First-principles data

Compound; Symmetry; Case; Method; Remark; Isotropic ²⁹Si hyperfine coupling a [MHz]; Axial ²⁹Si hyperfine coupling b (A∥ = a + 2b) [MHz]
c-Si; -; Ni-Al pair (Ni_i–Al_Si), charge 0, spin 1/2, about Cs symmetry, nucleus: Si with 1 Ni at 2.31 Å, 3 Si at 2.34 to 2.37 Å and 1 Al at 2.56 Å, 2.31 Å from the atom with the most spin, mean of 2 alike; hybrid DFT (HSE06); the isotropic part lacks core polarization; -5.01; -11.0
4H-SiC; P63mc; W interstitial (W_i), 4H polytype, charge +3, spin 1/2, about Cs symmetry, nucleus: Si with 4 C at 1.83 to 1.99 Å and 1 W at 2.50 Å, 2.5 Å from the atom with the most spin, mean of 2 alike; PBEsol on HSE06 geometries; the isotropic part lacks core polarization; 5.17; -1.13
beta-Si3N4; P63/m; Zn on Si's site, charge -1, spin 1/2, about Cs symmetry, nucleus: Si with 4 N at 1.65 to 1.77 Å, 3.5 Å from the atom with the most spin, mean of 2 alike; r2SCAN on HSE06 geometries; the isotropic part lacks core polarization; 4.29; -0.38